Calculated properties

When LaCoNiAs2 (space group I-4m2) (-3% axial strain in the [001] direction) is calculated with GGA-PBEsol, the lowest zone-center optical phonon frequency (negative if imaginary) is -33.52 cm^-1.
We ran HISS on Na2Ga2SSe3 (space group C2) and found that its lowest zone-center optical phonon frequency (negative if imaginary) is 64.81 cm^-1.
We ran r²SCAN on CaNi2AgZn2 (space group P-3m1) and found that its lowest zone-center optical phonon frequency (negative if imaginary) is 91.10 cm^-1.
When MgO2 (space group Pa-3) is calculated with SevenNet-0 (machine-learned potential), the lowest zone-center optical phonon frequency (negative if imaginary) is 169.7 cm^-1.